Computed values

* Se hopping along Si¹⁺-Si³⁺-O at a Si(001)/SiO2 interface, model A (entry 48: Si-Si 2.38 Å, Si-O-Si 147°): PET-MAD (a learned potential) hop reaction energy (E_FS − E_IS) 3.48 eV, migration energy barrier 3.81 eV
* As for Ge in the film (site 12, with 7 Ti as neighbours) at a contact of amorphous Ti0.50Ge0.50 on Ge, sample 2: a tunnelling model on r2SCAN (VASP, relaxed) log10(ρc [Ω·cm²]) -9.30
* Al_Ge at the a-Ti0.50(Si,Ge)0.50/Si0.5Ge0.5 contact (plane 1, site 3, 1 Ge + 3 Si neighbours, sample 11): r2SCAN (VASP, relaxed) dopant segregation energy referenced to the bulk -0.493 eV, electron injection barrier shift 0.589 eV, ΔV on dopant incorporation 0.772 Å3
* Se hopping along Si⁴⁺-N(for O)-Ge(for Si⁴⁺) in amorphous SiO2, model B (across 2: Si-O-Si 117°): hybrid DFT (HSE06) hop reaction energy (E_FS − E_IS) -0.476 eV, migration energy barrier 0.323 eV
* boron dopant occupying germanium site 3 in atomic plane 1, surrounded by 1 Ti, 2 Ge and 1 Si atoms, in sample 2 of the interface between Si0.5Ge0.5 and amorphous Ti0.33(Si,Ge)0.67: PET-MAD (a learned potential, unrelaxed) dopant segregation energy referenced to the bulk 0.618 eV
* a Σ9(221) grain boundary in Mo with S for its roomy atom and its tight atom taken out: PET-MAD (a learned potential) ΔE_seg per defect -2.38 eV, grain boundary expansion 0.524 Å
* Σ5(310) grain boundary in Cu with S at interstitial site 1 and O at interstitial site 3: DFT (r2SCAN) ΔE_seg per defect -1.31 eV, specific grain-boundary energy -1.11 J/m², grain boundary expansion 1.39 Å
* O2 on Ir(111), with oxygen at 3/8 ML, away from the pair: HSE06 (VASP) O2 dissociation barrier height 0.00 eV, energy change on dissociative chemisorption of O2 -1.86 eV, initial work function before O2 adsorbs 6.25 eV